Computed values

When an O atom (bonded to 2 In and 1 Zn; 2.96 Å from the defect) at an O vacancy (charge +2; the missing O was bonded to 2 In and 1 Ga; nearest metals Ga at 2.0 Å, In at 2.4 Å, Zn at 2.8 Å, Ga at 2.8 Å and In at 2.8 Å) in low-density amorphous InGaZnO4 (4.75 g/cm³) is calculated with r2SCAN (remark: such values missed their lab check; a learned potential made the glass; includes a lasting rearrangement of the glass), the ¹⁷O C_Q is 4.53 MHz and the quadrupolar asymmetry is 0.52.